DFT results

Formula	Space group	Case	Method	Remark	Result
La2NiRhSn4	No. 38	-	DFT (r2SCAN)	-	G-modulus 32.0 GPa; Young modulus 85.2 GPa; Poisson ratio (ν) 0.33; elastic anisotropy (universal index) 0.57
K8AuI4Br3	No. 166	197Au Mössbauer spectrum	r²SCAN+rVV10	-	QS(Au) -0.25 mm/s; Vzz at the Au nucleus -2.36 ×10²¹ V/m²; EFG asymmetry (Au) 0.00
Yb3Ge5/SiGe(110) Schottky contact	-	-	DFT (r2SCAN)	-	interface energy per unit area 0.50 J/m2
SrCoIrP2	I-4m2	-	DFT (r2SCAN)	-	Vzz at the Ir nucleus 4.77 ×10²¹ V/m²; EFG asymmetry (Ir) 0.00; modulus of the iridium nuclear quadrupole coupling e²Qq/h 94.2 MHz; highest nuclear quadrupole resonance frequency of iridium 47.1 MHz
Y2Ga2Al	C2/m	-	DFT (r2SCAN)	-	Vzz at the Al nucleus 1.09 ×10²¹ V/m²; EFG asymmetry (Al) 0.98; modulus of the aluminum nuclear quadrupole coupling e²Qq/h 3.88 MHz; highest nuclear quadrupole resonance frequency of aluminum 1.03 MHz
Sr6NiPt	P-31c	-	DFT (r2SCAN)	-	EFG asymmetry (Sr) 0.22; Vzz at the Ni nucleus 0.47 ×10²¹ V/m²
BaPdPtO6	P312	-	DFT (r2SCAN)	-	square root of the per-axis mean-square displacement (MSD) of Ba at 298 K 0.101 angstrom; square root of the per-axis mean-square displacement (MSD) of Pd at 298 K 0.077 angstrom; square root of the per-axis mean-square displacement (MSD) of Pt at 298 K 0.077 angstrom; square root of the per-axis mean-square displacement (MSD) of O at 298 K 0.105 angstrom
Na2AuSb	Cmcm	-	r²SCAN+rVV10	-	modulus of the gold nuclear quadrupole coupling e²Qq/h 535 MHz; highest nuclear quadrupole resonance frequency of gold 282 MHz
Ba4Sn3O10	I4/mmm	Al on Sn's site, site 2a at 0 0 0, in the growth that favours it most	r²SCAN with HSE06 band edges	-	formation energy (EF = Eg/2) 1.44 eV
P63/mmc Zr(0001) on Pm-3m Ca3BiN(110)	-	-	r²SCAN+rVV10 with HSE06 band edges	this method failed a lab check: a barrier's change between two metals on one substrate	ΦBp 0.45 eV
PdPt2Ga2	R-3m	-	DFT (r2SCAN)	-	Vzz at the Pt nucleus 3.62 ×10²¹ V/m²; EFG asymmetry (Pt) 0.00
La2FePt3Si4	No. 115	-	DFT (r2SCAN)	-	asymptotic Curie temperature -317 K
TaMnCoIr	No. 47	-	r²SCAN + SOC	-	m_orb(Ir) for M ∥ a 0.028 Bohr magnetons
LiO3	No. 44	-	DFT (r2SCAN)	-	rms displacement of Li along the a axis at 298 K 0.135 angstrom; √⟨u_b²⟩ of Li at 298 K 0.138 angstrom; rms thermal displacement of Li atoms parallel to c at 298 K 0.154 angstrom; rms displacement of O along the a axis at 298 K 0.141 angstrom; √⟨u_b²⟩ of O at 298 K 0.101 angstrom; rms thermal displacement of O atoms parallel to c at 298 K 0.119 angstrom
Fe2Ni5Pt2	No. 12	-	r²SCAN + SOC	-	orbital contribution to the Fe magnetic moment with spins oriented along [−0.06 0 1] 0.052 Bohr magnetons; orbital contribution to the Pt magnetic moment with spins oriented along [−0.06 0 1] 0.065 Bohr magnetons; orbital contribution to the Fe magnetic moment with spins oriented along [1 0 0.95] 0.056 Bohr magnetons; orbital contribution to the Pt magnetic moment with spins oriented along [1 0 0.95] 0.066 Bohr magnetons
Ba5IrAu2	No. 15	197Au Mössbauer spectrum	DFT (r2SCAN)	-	QS(Au) -1.15 mm/s; Vzz at the Au nucleus -10.1 ×10²¹ V/m²; EFG asymmetry (Au) 0.68
Sr2SmPaO6	No. 14	-	DFT (r2SCAN)	4f levels left out	SOC-corrected formation energy -3.612 eV per atom
Ba2FeInO6	No. 225	-	DFT (r2SCAN)	-	asymptotic Curie temperature -3.2 K
Co4Ni4Pt5	No. 87	-	r²SCAN + SOC	-	orbital moment μL of Co for spins parallel to the c axis 0.068 Bohr magnetons; orbital moment μL of Ni for spins parallel to the c axis 0.043 Bohr magnetons; m_orb(Ni) for M ∥ a 0.032 Bohr magnetons
Ba2TiSi2O8	P4bm	Al on Ti's site, in the growth that favours it most	r²SCAN with HSE06 band edges	-	defect formation energy at the valence band maximum (q = +3) -0.58 eV; defect formation energy at the valence band maximum (q = +2) -0.39 eV; defect formation energy at the valence band maximum (q = +1) 0.64 eV; defect formation energy at the valence band maximum (q = 0) 1.88 eV
V6MnRu5	No. 71	-	r²SCAN + SOC	-	orbital moment μL of Mn for spins parallel to the c axis 0.014 Bohr magnetons; Mn orbital magnetic moment (spin quantization axis along b) 0.011 Bohr magnetons
Sr2Rh3Pt	No. 166	-	DFT (r2SCAN)	-	Vzz at the Pt nucleus -23.4 ×10²¹ V/m²; EFG asymmetry (Pt) 0.00
V3RuIr2	No. 123	-	r²SCAN + SOC	-	orbital moment μL of Ir for spins parallel to the c axis -0.002 Bohr magnetons; m_orb(Ir) for M ∥ a 0.015 Bohr magnetons
Li2TeO3	No. 15	-	r²SCAN+rVV10 and r²SCAN	-	hole–LO-phonon Fröhlich coupling αh 4.64; hole-polaron binding energy Eb 361 meV